Simulation summary

formula  symmetry  functional  result  experimental value
GaTeI  Pbca  r²SCAN  density ρ 4.81 g/cm^3; formation energy with respect to competing phases -33 meV per atom; cohesion energy 2.64 eV/atom  GaTeI (phase not stated): density = 4.75 g/cm³
hexagonal Ni2GeAs  P-6m2, no. 187  LDA  density ρ 8.27 g/cm^3; formation energy with respect to competing phases 6 meV per atom; DOS(E_F) 0.59 per eV per atom  -
B3ON2F  P1  r2SCAN+rVV10  density ρ 2.31 g/cm^3; cohesion energy 6.58 eV/atom  -
InCrO3  Pnma  r2SCAN+U  density ρ 6.78 g/cm^3; formation energy with respect to competing phases 39 meV per atom  -
orthorhombic TaSbO4  Pnna, no. 52  r²SCAN  density ρ 7.42 g/cm^3; formation energy with respect to competing phases -34 meV per atom; cohesion energy 6.07 eV/atom  TaSbO4 (stibiotantalite, Pna21): density = 7.53 g/cm³ (calculated from X-ray cell)
trigonal Sm2TaC2N  P-3m1, no. 164  r²SCAN  density ρ 9.92 g/cm^3; formation energy with respect to competing phases 81 meV per atom; DOS(E_F) 0.16 per eV per atom  -
monoclinic Sr2InRuO6  Cm, no. 8  r²SCAN  density ρ 5.91 g/cm^3; formation energy with respect to competing phases 55 meV per atom; cohesion energy 5.10 eV/atom  -
Cs9PTe3  Pm-3m  r2SCAN+rVV10  density ρ 4.00 g/cm^3; formation energy with respect to competing phases 9 meV per atom; cohesion energy 2.36 eV/atom  -